Simulation summary

La3GaO6 (space group Cmc21), (221) surface | r2SCAN meta-GGA | surface energy: 0.97 J/m²